Simulation summary

Crystal, System, Functional, Remark, "DFT reaction energy of passivation against N2 molecules, EF at mid-gap in amorphous InGaZnO4 (negative values exothermic) [eV]", "ΔE_pass for NH3 → passivated defect + 3/2 H2, EF at midgap of a-InGaZnO4 (negative = exothermic) [eV]"
V_O–N complex near the a-SiO2/a-InGaZnO4 interface, at a depth of 3.3 Å in amorphous InGaZnO4 from interface 1, r²SCAN, one site in one model; includes a wider rearrangement of the stack; a lower structure may be missing; the passivant doesn't stay bonded at the defect; an unsure charge correction; its depth differs with its charge; not checked against measurements, 1.68, 2.67